Simulation summary

compound  space group  method  remark  result  experiment
Nd2(C3H2O6)3·6H2O  R32  r2SCAN+rVV10  4f levels left out  gap slope with pressure -48.1 meV/GPa; calculated gap slope with log volume 1.86 eV; calculated least direct gap slope with log volume 1.93 eV; hydrostatic bulk modulus 38.6 GPa  -
LaSc2In3  P4/mmm  r2SCAN meta-GGA  -  field gradient Vzz (La) -6.97 ×10²¹ V/m²; field gradient's asymmetry (La) 0.00; quadrupole coupling size (La) 34.7 MHz; highest NQR line (La) 7.44 MHz; field gradient Vzz (Sc) 0.24 ×10²¹ V/m²; field gradient's asymmetry (Sc) 0.00  -
C12H15N5O3  P-1  r2SCAN+rVV10 shifted to the HSE06 gap  -  onset of direct absorption at 1 per μm 4.02 eV; calculated onset above band gap 0.05 eV; onset of direct absorption at 10 per μm 4.02 eV; direct absorption at 589 nm 0.00 per μm; efficiency of an ideal solar cell 0.5 μm thick by direct absorption 0.0 %  -
AlB12H12  P-1  HSE06 hybrid DFT  -  sizes of the largest moments within atomic spheres (Al) 0.15 μB  -
BeRb2GeCl6  R3m  r2SCAN+rVV10  -  electron density of states mass 0.96 m_e; effective density of conduction states at 300 K 2.3e+19 per cm³; distance to the next conduction band 1.10 eV; hole mass 2.7 m_e; hole density of states mass 9.8 m_e; effective density of valence states at 300 K 7.7e+20 per cm³  -
KNaScF5  C2/c  r2SCAN meta-GGA  -  calculated band gap 7.4 eV  -
MgPuCl6  C2/m  r2SCAN+rVV10  -  energy above hull 45 meV/atom; cohesive energy 3.81 eV/atom; density 3.81 g/cm³; formation energy with spin-orbit coupling -2.150 eV/atom  -
CdLi2GeCl6  R3  r2SCAN shifted to the HSE06 gap  -  refractive index at 589 nm (across c) 2.01; refractive index at 589 nm (along c) 2.00  -
TmEr3Li4S8  R-3m  r2SCAN meta-GGA  -  volume 20 Å³ per atom  -
Cs3Tl2NpSe6  C2/m  r2SCAN+rVV10  -  states at the Fermi level 0.43 per eV per atom  -
Ga4Ag4Ba3  Immm  r2SCAN meta-GGA  -  electrons per atom (filled shells, Ga 4p) 2.5; band centre from the Fermi level (filled shells, Ga 4p) -1.90 eV  -
AgPtZr  I4mm  r2SCAN meta-GGA  -  interband ε2 (0.5 eV) 0.03; interband ε2 (0.75 eV) 1.1; interband ε2 (1 eV) 8.4; interband ε2 (1.25 eV) 15; interband ε2 (1.5 eV) 21; interband ε2 (2 eV) 20  -
C14H11BrClNO  P-1  r2SCAN+rVV10 shifted to the HSE06 gap  -  refractive index at 589 nm (at 36° from a) 1.59; refractive index at 589 nm (at 35° from b) 2.01; refractive index at 589 nm (at 44° from c) 2.53  -
Ag15Pd2Ba2  R-3m  r2SCAN meta-GGA  -  volume 20 Å³ per atom  -
ordered Ba0.8Sr0.2O  I4/m  r2SCAN meta-GGA  -  field gradient Vzz (Ba) 5.01 ×10²¹ V/m²; field gradient's asymmetry (Ba) 0.34; quadrupole coupling size (Ba) 28.6 MHz; highest NQR line (Ba) 14.6 MHz; field gradient Vzz (Sr) 4.51 ×10²¹ V/m²; field gradient's asymmetry (Sr) 0.00  -
ZnAu3Sr2  Fmmm  r2SCAN meta-GGA  -  plasma frequency 5.00 eV; rms Fermi velocity 6.99 ×10⁵ m/s; resistivity times mean free path 15.0 ×10⁻¹⁶ Ω m²; lowest plasma frequency 4.08 eV; highest plasma frequency 5.42 eV; resistivity times mean free path along best axis 13.0 ×10⁻¹⁶ Ω m²  -
Au6AgMg5  Immm  r2SCAN meta-GGA  -  field gradient Vzz (Ag) -0.23 ×10²¹ V/m²; field gradient's asymmetry (Ag) 0.30  -
Ni5GeSb  P4/mmm  r2SCAN meta-GGA  -  states at the Fermi level per eV per atom of its element (Ni 3d) 0.55; states at the Fermi level per eV per atom of its element (Ge 4s) 0.018; states at the Fermi level per eV per atom of its element (Ge 4p) 0.40; states at the Fermi level per eV per atom of its element (Sb 5s) 0.077; states at the Fermi level per eV per atom of its element (Sb 5p) 0.21  -
MnSnO5P  P-1  r2SCAN+U  -  electrons per atom (filled shells, P 3p) 1.1; band centre from the valence band top (filled shells, P 3p) -6.73 eV; electrons per atom (filled shells, O 2p) 5.1; band centre from the valence band top (filled shells, O 2p) -4.29 eV  -
delta-GaSe  P63mc  r2SCAN+rVV10  -  electron mass (in the ab plane) 0.28 m_e; electron mass (along c) 0.32 m_e  GaSe (phase not stated): electron mass 0.5 m_e (in the basal plane), electron mass 1.6 m_e (along c)
BAsSe4  I-4  r2SCAN+rVV10  -  quadrupole coupling size (As) 3.60 MHz; highest NQR line (As) 1.80 MHz; field gradient Vzz (Se) 46.7 ×10²¹ V/m²; field gradient's asymmetry (Se) 0.90  -
cobalt monosulfide  P63/m  HSE06 hybrid DFT  -  calculated band gap 1.6 eV  -
MoSeCl3  C2/c  r2SCAN+U+rVV10 shifted to the HSE06 gap  -  refractive index at 589 nm (along b) 2.38; refractive index at 589 nm (at 12° from a) 2.46; refractive index at 589 nm (at 30° from c) 2.47  -
Fe2Al  I41/amd  r2SCAN meta-GGA  -  volume 12 Å³ per atom  -
AlYSr2Te5  Cmc21  r2SCAN+rVV10  -  distance to the next valence band 0.01 eV  -
Pd4NiSr2As3  P-4m2  r2SCAN meta-GGA  -  formation energy -0.7 eV per atom  -
Rh3Sr2O8  C2/m  HSE06 hybrid DFT  -  calculated least direct gap 1.66 eV  -
CoCs2TeO6  C2/m  r2SCAN+U  -  electrons per atom (filled shells, Te 5p) 1.2; band centre from the valence band top (filled shells, Te 5p) -4.89 eV; electrons per atom (filled shells, O 2p) 5.0; band centre from the valence band top (filled shells, O 2p) -2.28 eV  -
AuZr2Sb3  P-4m2  HSE06 hybrid DFT  -  calculated band gap 0.0 eV  -
AgLa2Ba  P4mm  r2SCAN meta-GGA  -  states at the Fermi level 0.86 per eV per atom  -
Ga5PtCo4  P4/mmm  r2SCAN meta-GGA  -  elastic constant (C11) 230 GPa; elastic constant (C12) 166 GPa; elastic constant (C13) 155 GPa; elastic constant (C33) 271 GPa; elastic constant (C44) 93.0 GPa; elastic constant (C66) 102 GPa  -
SrCaAgSi3  Fmmm  r2SCAN meta-GGA  -  reflectance (450 nm) 45 %; reflectance (550 nm) 41 %; reflectance (633 nm) 38 %; reflectance (650 nm) 38 %  -